Computed values

Within PET-MAD-S 1.6 (machine-learned potential), a neutral Sb vacancy in Sr4Bi2Sb (space group I-42d) (28-atom cell, from the pure elements) is found to have a formation energy E_f of 0.90 eV.